First-principles data

the study of a defect (r2SCAN, against HSE06's band edges, with one trapped carrier's self-interaction removed) gives N_O in KCuU2V2O12 (space group Pc, No. 7) a ΔEf of the defect at midgap under optimal growth conditions for its formation of 3.06 eV.
r2SCAN+rVV10 predicts that GeSi2 (space group Pbam, No. 55) has a volumetric mass density of 3.34 g/cc, an energy relative to competing phases of 41 meV/atom and a cohesive energy (E_coh) of 4.52 eV/atom.
r2SCAN meta-GGA gives BaNiO3 (space group P63/mmc) a bulk modulus B of 129 GPa.
r2SCAN meta-GGA predicts that Er2NiRuSn2SiTe (space group P4/nmm, No. 129) has an average surface energy γ_avg of the Wulff particle of 0.72 J m⁻², a Wulff area fraction of the main facet family of 55 %, a flatness of the equilibrium crystal habit of 2.79, a Wulff shape elongation of 1, a sphericity Ψ of the equilibrium particle shape of 0.77 and a formation energy of a 5 nm nanoparticle of -0.712 eV/atom.
r2SCAN meta-GGA gives NaMgP (space group P4/nmm) a calculated band-gap energy of 2.30 eV.
r2SCAN meta-GGA predicts that ZnAlPS (space group Pmn21) has a volumetric mass density of 3.23 g/cc, an energy relative to competing phases of -7 meV/atom and a cohesive energy (E_coh) of 3.72 eV/atom.
r2SCAN meta-GGA predicts that a (100)-oriented surface of PtAs2 (space group Pa-3, No. 205) has an IP of 5.26 eV.
r2SCAN meta-GGA gives the (102) surface of ZnBeSe2 (space group I-42d) a surface energy σ of 0.48 J m⁻².
r2SCAN meta-GGA gives Mg4VO5 (space group R-3m, No. 166) a mean atomic volume of 9.4 Å^3/atom.
GW (G₀W₀@r2SCAN) gives ordered Ge0.125Si0.875 (space group I-42m, No. 121) (start: r²SCAN) a calculated band-gap energy of 1.24 eV.
r2SCAN meta-GGA predicts that Sc8Zr16AuC20SCl6 (space group P3m1) has a magnetic moment per atom of 0.00 Bohr magnetons per atom.
r2SCAN meta-GGA predicts that Ti5In2B8 (space group P-3m1, No. 164) has a volumetric mass density of 5.64 g/cc, an energy relative to competing phases of 48 meV/atom, a cohesive energy (E_coh) of 6.08 eV/atom and a Fermi-level density of states of 0.32 per eV per atom.
r2SCAN meta-GGA gives Vac_Ti[0] in Ti3Ru6AlSi2 (space group C2/m, No. 12) a total magnetic moment change ΔM upon vacancy formation of 0.00 μ_B.
r2SCAN+rVV10 gives ZrGe (space group Cmcm, No. 63) a volumetric mass density of 7.31 g/cc, a cohesive energy (E_coh) of 5.92 eV/atom and a Fermi-level density of states of 0.29 per eV per atom.
r2SCAN+U gives FeAl7Mo8O24 (space group Pm, No. 6) a largest atom-resolved magnetic moment of 3.70 μ_B, a magnetization of 0.00 T and an energy of the lowest non-ferromagnetic order relative to the ferromagnetic state of -106 meV per magnetic atom.
r2SCAN meta-GGA predicts that Ti2Co2AlSi (space group P21/m, No. 11) has a largest atom-resolved magnetic moment of 0.86 μ_B, a magnetization of 0.02 T and an absolute DOS spin polarization at EF of 7 %.
r2SCAN meta-GGA predicts that CaHfN2 (space group I41/amd) has an E_f of -1.70 eV/atom.
DFT (PBEsol) predicts that LaPrHo2Sb2Se2 (space group I4/mmm, No. 139) has a volumetric mass density of 7.58 g/cc, an energy relative to competing phases of 32 meV/atom and a Fermi-level density of states of 0.35 per eV per atom.
r2SCAN meta-GGA gives a (331)-oriented surface of AuIn2 (space group Fm-3m, No. 225) a surface energy σ of 0.67 J m⁻².
HSE06+D3 predicts that YInO3 (space group R-3) has a calculated smallest valence-to-conduction band separation at the same k-point of 5.12 eV and a volumetric mass density of 6.30 g/cc.
r2SCAN+rVV10 predicts that K3NaZn12O14 (space group Pm, No. 6) has an E_f of -1.62 eV/atom.
r2SCAN meta-GGA gives KLaNi4As4 (space group P4/mmm) a volumetric mass density of 6.26 g/cc, a cohesive energy (E_coh) of 4.14 eV/atom and a Fermi-level density of states of 0.62 per eV per atom.
DFT (PBEsol) predicts that In5Zr8N11 (space group R-3m, No. 166) has a mean atomic volume of 14.9 Å^3/atom.
r2SCAN meta-GGA gives VS (space group P63/mmc, No. 194) a Wulff shape elongation of 1, a flatness of the equilibrium crystal habit of 1.05, a Wulff area fraction of the main facet family of 63 %, an average surface energy γ_avg of the Wulff particle of 1.26 J m⁻², a formation energy of a 5 nm nanoparticle of -1.163 eV/atom and a sphericity Ψ of the equilibrium particle shape of 0.94.
r2SCAN meta-GGA gives a (100)-oriented surface of Sn5O6 (space group P21/c, No. 14) a surface energy σ of 0.08 J m⁻².
r2SCAN+rVV10 gives ThTe (space group Pm-3m, No. 221) a surface energy for the energetically favored orientation and termination of 0.87 J m⁻² and a work function Φ for the most stable facet and termination of 3.98 eV.
r2SCAN meta-GGA predicts that He_i in Pt2ZrIn (space group P63/mmc, No. 194) has a He–host binding energy for a single guest atom of -1.72 eV, an effective volume of one added helium atom of 3.2 Å^3 and a change in total magnetization of the cell upon insertion of one He atom of 0.00 μ_B.
r2SCAN meta-GGA gives NaBeAs (space group P4/nmm, No. 129) a magnetic moment per atom of 0.00 Bohr magnetons per atom.
r2SCAN meta-GGA predicts that CoPdPt (space group R-3m, No. 166) has a volumetric mass density of 14.39 g/cc, an energy relative to competing phases of 50 meV/atom, a cohesive energy (E_coh) of 4.89 eV/atom and a Fermi-level density of states of 0.87 per eV per atom.
r2SCAN+rVV10, against HSE06's band edges predicts that Li_Be in MgZnBe2Se4 (space group Pc, No. 7) has an acceptor ionisation energy (EA − EV) of 0.47 eV, an ionisation energy of the defect's deepest level with respect to the closer band edge of 0.47 eV, an acceptor-related emission peak energy of 2.91 eV and a classical energy barrier to non-radiative capture at the defect of 5.80 eV.
r2SCAN meta-GGA gives a (100)-oriented surface of rock-salt SrO an IP of 3.74 eV.
RPA on RPBE's orbitals, for r2SCAN's lowest face gives Ni3Ga3Ge (space group R-3m, No. 166) a γ_RPA of 0.84 J m⁻².